bare Ru(0001), reaction Hf(NMe2)4 → C8H23HfN4* + H* (by C-H scission; Hf(NMe2)4 = tetrakis(dimethylamido)hafnium) at a full inhibitor layer of hexamethyldisilazane (bound by SiMe3(NHSiMe3) → Si2C6H18N* + ½ H2; 1.9 per nm²), 1.57 nm² cell, gas at 10 Pa by transition-state theory on optB88-vdW//r²SCAN+rVV10 (remark: not checked against measurements; assumes that the H is carried off; other bonds change too; with estimated vibrations) → log10 of the net rate per site in s⁻¹, ignoring competing reactions (150 °C) -6.5, log10 of the net rate per site in s⁻¹, ignoring competing reactions (250 °C) -6.6, log10 of the net rate per site in s⁻¹, ignoring competing reactions (350 °C) -6.6
TiN (100), bare, reaction [C4H10O3Si]H* + MoCl5 → [C4H10O3Si]MoCl4* + HCl at a full inhibitor layer of butyltrihydroxysilane (bound by Si(nBu)(OH)3 → SiC4H11O3* + ½ H2; 5.6 per nm²), 1.78 nm² supercell, gas pressure 10 Pa by transition-state theory on optB88-vdW//r²SCAN+rVV10 (remark: not checked against measurements; from a constrained structure, not a true saddle; its electronic state is in doubt; the adsorbed precursor is ionized, so this holds only at about one per cell; the final products' energy is unknown; with estimated vibrations) → log10 of the net rate per site in s⁻¹, ignoring competing reactions (250 °C) -47.3, log10 of the net rate per site in s⁻¹, ignoring competing reactions (400 °C) -37.3, log10 of the net rate per site in s⁻¹, ignoring competing reactions (550 °C) -30.9
model SiOCH: methylated a-SiO2, 2.8 Si-CH3 nm⁻², 1.4 OH nm⁻², reaction O-H* + Hf(OiPr)4 → O-Hf(OiPr)3* + iPrOH (Hf(OiPr)4 = tetraisopropoxohafnium), 1.45 nm² supercell, gas pressure 10 Pa by transition-state theory on HSE06-D3(BJ)//r²SCAN+rVV10 (remark: r2SCAN+rVV10 missed its lab check on sticking probabilities; one patch of a glass that a learned potential made; the slab may have a lower form) → log10 of the net rate per site in s⁻¹, ignoring competing reactions (150 °C) 4.1, log10 of the net rate per site in s⁻¹, ignoring competing reactions (250 °C) 4.1, log10 of the net rate per site in s⁻¹, ignoring competing reactions (350 °C) 4.0, log10 of the net rate per site in s⁻¹, ignoring competing reactions (450 °C) 3.5
hydroxylated monoclinic ZrO2(-111), with 4.5 bridging OH per nm², carrying the product of O-H* + RuO4 → O-RuO3(OH)*, reaction RuO3(OH)* + H2 → (RuO3(OH)·H2)* (with its H-H bond parted), 1.33 nm² supercell, gas pressure 10 Pa by transition-state theory on HSE06-D3(BJ)//r²SCAN+rVV10 (remark: not checked against measurements) → log10 of the net rate per site in s⁻¹, ignoring competing reactions (150 °C) 2.1, log10 of the net rate per site in s⁻¹, ignoring competing reactions (250 °C) 2.2, log10 of the net rate per site in s⁻¹, ignoring competing reactions (350 °C) 2.3, log10 of the net rate per site in s⁻¹, ignoring competing reactions (450 °C) 2.4
amorphous TiO2 with 4.1 OH per nm², reaction MoO2Cl2 → MoO2Cl* + Cl*, 1.46 nm² cell, gas at 10 Pa by transition-state theory on ωB97M-V//r²SCAN+rVV10 (remark: r2SCAN+rVV10 missed its lab check on sticking probabilities; one patch of a glass that a learned potential made; the product can fall back, so it assumes a further step that takes 1 s; with estimated vibrations) → log10 of the net rate per site in s⁻¹, ignoring competing reactions (150 °C) -1.8, log10 of the net rate per site in s⁻¹, ignoring competing reactions (250 °C) -3.9, log10 of the net rate per site in s⁻¹, ignoring competing reactions (350 °C) -5.5, log10 of the net rate per site in s⁻¹, ignoring competing reactions (450 °C) -6.7
OH-terminated amorphous HfO2 (6.7 OH nm⁻²), reaction O-H* + Hf(MeCp)2Me(OMe) → O-Hf(MeCp)2Me* + MeOH (Hf(MeCp)2Me(OMe) = methoxo(methyl)bis(methylcyclopentadienyl)hafnium) at a full inhibitor layer of (dimethylamino)trimethylsilane (bound by SiMe3(NMe2) + H* → SiC3H9* + C2H7N; 2.5 per nm²), 1.19 nm² supercell, gas pressure 10 Pa by transition-state theory on optB88-vdW//r²SCAN+rVV10 (remark: not checked against measurements; a surface atom is drawn up, over an unknown barrier; an unconfirmed saddle; one patch of a glass that a learned potential made; with estimated vibrations) → log10 of the net rate per site in s⁻¹, ignoring competing reactions (150 °C) -18.7, log10 of the net rate per site in s⁻¹, ignoring competing reactions (250 °C) -15.9, log10 of the net rate per site in s⁻¹, ignoring competing reactions (350 °C) -14.0
bare (110) face of molybdenum, reaction GaMe3 → C3H8Ga* + H* (by C-H scission; GaMe3 = trimethylgallium) at a full inhibitor layer of aniline (bound by aniline → C6H6N* + ½ H2; 2.6 per nm²), 1.54 nm² supercell, gas pressure 10 Pa by transition-state theory on optB88-vdW//r²SCAN+rVV10 (remark: not checked against measurements; the inhibitors move aside, over an unknown barrier; with estimated vibrations) → log10 of the net rate per site in s⁻¹, ignoring competing reactions (150 °C) -13.5, log10 of the net rate per site in s⁻¹, ignoring competing reactions (250 °C) -11.1, log10 of the net rate per site in s⁻¹, ignoring competing reactions (350 °C) -9.5
OH-terminated amorphous Al2O3 (7.2 OH nm⁻²), reaction O-[C3H9Si]* + Mo(NtBu)2(NMe2)2 → O-Mo(NtBu)2(NMe2)* + [C3H9Si]NMe2 (Mo(NtBu)2(NMe2)2 = bis(tert-butylimido)bis(dimethylamido)molybdenum) at a full inhibitor layer of (dimethylamino)trimethylsilane (bound by SiMe3(NMe2) + H* → SiC3H9* + C2H7N; 2.7 per nm²), 1.11 nm² supercell, gas pressure 10 Pa by transition-state theory on optB88-vdW//r²SCAN+rVV10 (remark: not checked against measurements; crowded by its periodic images; one patch of a glass that a learned potential made; the slab has a lower form; with estimated vibrations) → log10 of the net rate per site in s⁻¹, ignoring competing reactions (150 °C) -19.2, log10 of the net rate per site in s⁻¹, ignoring competing reactions (250 °C) -16.6, log10 of the net rate per site in s⁻¹, ignoring competing reactions (350 °C) -14.8
NH2/NH-terminated amorphous Si3N4 (4.3 NH2/nm², 4.3 NH/nm²), reaction RuO4 → RuO4* (in which the surface's Si-N bond parts) at a full inhibitor layer of HCOOH (bound by HCOOH + NH2* → CHO2* + NH3; 4.3 per nm²), 1.16 nm² supercell, gas pressure 10 Pa by transition-state theory on optB88-vdW//r²SCAN+rVV10 (remark: not checked against measurements; from a constrained structure, not a true saddle; its edge-sharing tetrahedra may be unusually reactive; one patch of a glass that a learned potential made; other bonds change too; the final products' energy is unknown; the slab has a lower form; with estimated vibrations) → log10 of the net rate per site in s⁻¹, ignoring competing reactions (150 °C) -37.6, log10 of the net rate per site in s⁻¹, ignoring competing reactions (250 °C) -30.3, log10 of the net rate per site in s⁻¹, ignoring competing reactions (350 °C) -25.2
bare (110) face of tungsten, reaction ethanedithiol → C2H5S2* + H* (by S-H scission; ethanedithiol = 1,2-ethanedithiol), 1.13 nm² supercell, gas pressure 10 Pa by transition-state theory on r²SCAN+rVV10 (remark: this method missed its lab check on sticking probabilities; with estimated vibrations) → log10 of the net rate per site in s⁻¹, ignoring competing reactions (150 °C) 4.4, log10 of the net rate per site in s⁻¹, ignoring competing reactions (250 °C) 4.4, log10 of the net rate per site in s⁻¹, ignoring competing reactions (350 °C) 4.3, log10 of the net rate per site in s⁻¹, ignoring competing reactions (450 °C) 4.3
bare Cu(111), reaction MoO2Cl2 → MoO2Cl* + Cl* at a full inhibitor layer of butylphosphonic acid (bound by BuPO3H2 → PC4H10O3* + ½ H2; 5.4 per nm²), 1.48 nm² cell, gas at 10 Pa by transition-state theory on rev-vdW-DF2//r²SCAN+rVV10 (remark: not checked against measurements; from a constrained structure, not a true saddle; includes a rearrangement of the surface; the inhibitors move aside, over an unknown barrier; the product can fall back, so it assumes a further step that takes 1 s; the top may be a constrained point on the way into the layer; with estimated vibrations) → log10 of the net rate per site in s⁻¹, ignoring competing reactions (250 °C) -22.2, log10 of the net rate per site in s⁻¹, ignoring competing reactions (400 °C) -20.1, log10 of the net rate per site in s⁻¹, ignoring competing reactions (550 °C) -18.8
H/Si(100)-(2×1) at one H per dimer atom, reaction Si-H* + MoO2Cl2 → Si-MoO2Cl* + HCl at a full inhibitor layer of butylphosphonic acid (bound by BuPO3H2 + H* → PC4H10O3* + H2; 5.1 per nm²), 1.18 nm² supercell, gas pressure 10 Pa by transition-state theory on rev-vdW-DF2//r²SCAN+rVV10 (remark: not checked against measurements; from a constrained structure, not a true saddle; other bonds change too; the final products' energy is unknown; with estimated vibrations) → log10 of the net rate per site in s⁻¹, ignoring competing reactions (250 °C) -42.5, log10 of the net rate per site in s⁻¹, ignoring competing reactions (400 °C) -32.9, log10 of the net rate per site in s⁻¹, ignoring competing reactions (550 °C) -26.8